Simulation summary

- triclinic scandium(III) chromate (Sc2Cr3O12) (P-1): r²SCAN+rVV10 bulk modulus 34 GPa
- Gd7Cu16ZnO32 (P2): r2SCAN meta-GGA bulk modulus 161 GPa
- tetragonal IrPd2Al2Pb (P4/nmm): r2SCAN meta-GGA bulk modulus 79 GPa
- NiIn3 (Cm): r2SCAN meta-GGA bulk modulus 72 GPa
- half-Heusler MgPtSb (F-43m): r2SCAN meta-GGA bulk modulus 105 GPa
- tetragonal BaTi3N4 (P4/nmm): r2SCAN meta-GGA bulk modulus 142 GPa
- cubic FeNi6Al (Fm-3m): r2SCAN meta-GGA bulk modulus 207 GPa
- tetragonal CuTiRuO6 (P42nm): r2SCAN meta-GGA bulk modulus 200 GPa
- cubic Li3Ni2Zn8 (I-43m): r2SCAN meta-GGA bulk modulus 82 GPa
- monoclinic thallium monosulfide (TlS) (C2/c): r²SCAN+rVV10 bulk modulus 25 GPa [experiment: TlS (TlSe type (TlS I), I4/mcm): bulk modulus = 29 GPa (polycrystal, 298 K, high-pressure X-ray diffraction)]
- Th2C (P-3m1): r2SCAN meta-GGA bulk modulus 61 GPa
- δ-LiV2O5: r2SCAN meta-GGA bulk modulus 78 GPa
- rhombohedral ordered Sn0.25Ge0.75Se2O6 (R-3): r²SCAN+rVV10 bulk modulus 61 GPa
- monoclinic lead metaborate (PbB2O4) (P21/c): r2SCAN meta-GGA bulk modulus 101 GPa
- orthorhombic FeTiTaO6 (Fdd2): r²SCAN+U bulk modulus 194 GPa
- orthorhombic La3CBi (Pnma): r2SCAN meta-GGA bulk modulus 55 GPa
- triclinic Cu2Nb4O11 (P1): r2SCAN meta-GGA bulk modulus 144 GPa
- trigonal Li4PtAg4Sn3 (P3m1): r2SCAN meta-GGA bulk modulus 74 GPa
- Lu2O2Te (Amm2): DFT (PBEsol) bulk modulus 92 GPa
- tetragonal Ni13Pd2Al4Si (P4/m): r2SCAN meta-GGA bulk modulus 205 GPa
- trigonal NaSr2(SO4)(SeO4)(OH) (P3121): r2SCAN meta-GGA bulk modulus 56 GPa
- hexagonal thorium ditelluride (ThTe2) (P-62m): r²SCAN+D4 bulk modulus 70 GPa
- MgTiN2 (Fdd2): r2SCAN meta-GGA bulk modulus 170 GPa
- rhombohedral RbThS2 (R-3m): r2SCAN meta-GGA bulk modulus 49 GPa
- Li4UO5 (I4/m): r²SCAN+rVV10 bulk modulus 93 GPa
- trigonal Cu2MgTe2 (P-3m1): r2SCAN meta-GGA bulk modulus 61 GPa
- orthorhombic Nb7O8 (Cmmm): r2SCAN meta-GGA bulk modulus 231 GPa
- rhombohedral KSc4Zr4Nb2C9F2 (R-3m): r2SCAN meta-GGA bulk modulus 166 GPa
- orthorhombic Ni2Ir3Zn3 (Amm2): r2SCAN meta-GGA bulk modulus 214 GPa
- hexagonal B5O3N3 (P-62m): r2SCAN meta-GGA bulk modulus 93 GPa
- orthorhombic TiIrO4 (Cmmm): r2SCAN meta-GGA bulk modulus 264 GPa
- orthorhombic HfCu6Zn2Al2Si2 (Immm): r2SCAN meta-GGA bulk modulus 140 GPa